First-principles data

formula, system, method, remark, result
gas-phase dissociation InMe2(tBu)⁻ → InMe2 + tBu⁻, -, ωB97M-V//ωB97X-D3(BJ), not checked against measurements, dissociation energy at 0 K 2.75 eV
α-cristobalite SiO2(101) with 4.9 single silanols per nm², "etch step (*O)2(*S)SiF + HF(g) + H2O(g) → (*O)2SiF2 + *SH + H2O(g) (HF breaking the Si-S back bond, with H2O as the proton's relay; S in place of one of the site's O neighbours), 1.63 nm² cell", transition-state theory on HSE06-D3(BJ)//r2SCAN+rVV10, r2SCAN+rVV10 missed its lab check on barriers; the products lie above the transition state, log10(k/s⁻¹) for barrier crossing from the adsorbed state at 25 °C -4.9; log10(k/s⁻¹) for barrier crossing from the adsorbed state at 250 °C 2.3; log10(k/s⁻¹) for barrier crossing from the adsorbed state at 600 °C 6.2
"MoO(OH) surface species on an MoSi2(112) slab (tetragonal, Si-terminated)", -, rev-vdW-DF2, "some starts fell apart, so it may be short-lived", net atoms-in-molecules (AIM) charge of the adsorbate -0.75 e; work function shift on adsorption at 1 adsorbate per 1.24 nm² 0.12 eV; harmonic ν_max of the adsorbate 3682 cm-1
PF2* dissociation to PF* + F* on Si-terminated IrSi(011) (cell axes ordered b < a < c), -, harmonic transition-state theory on rev-vdW-DF2, this method missed its lab check on barriers, "log10 of the forward rate coefficient in s⁻¹ at 200 °C 9.0; log10 of the forward rate coefficient in s⁻¹ at 300 °C 9.6; log10 of the forward rate coefficient in s⁻¹ at 400 °C 10.1; log10(k_rev/s⁻¹) at 300 °C, per site at unit coverages 0.9"
CH3NCH2(a) → CH3NCH(a) + H(a) on CoSi(100)-Co/Si, -, rev-vdW-DF2, this method missed its lab check, "forward barrier E_a,fwd, referenced to the adsorbed reactant 0.63 eV; energy of the activated complex relative to the reactant in the gas phase -1.26 eV"
clean Mo(110), "Cl atom (bonded to 3 Mo of the surface; one of 2 alike) of reacted Cl2 (split into 2 × Cl (on Mo)), areal coverage of 0.89 per square nanometer", r2SCAN ΔSCF on r2SCAN+rVV10 geometries, other products may be lower, binding energy E_b of the chlorine 2p3/2 level with respect to the Fermi energy after calibration to one experimental line 199.43 eV
low-density a-InGaZnO4 model with ρ = 5.24 g·cm⁻³, "O atom (neighbours In at 2.06 Å (which has 5 O), In at 2.06 Å (6 O), In at 2.14 Å (5 O), In at 2.64 Å (6 O)), defect-free, melt-quenched sample 3", r2SCAN ΔSCF, not checked against measurements; a learned potential made the glass, XPS chemical shift ΔE_b of the O 1s level relative to its mean in the defect-free film -0.37 eV
"GaN(0001), with OH on three in four of the top Ga atoms and H2O on the rest", "reaction O-H* + HfCl4 → O-HfCl3* + HCl (first ligand exchange), 1.05 nm² surface cell", r2SCAN+rVV10, other bonds change too; the polar slab has an unscreened field, bond distance of the new Hf-O bond in the product state 2.18 angstrom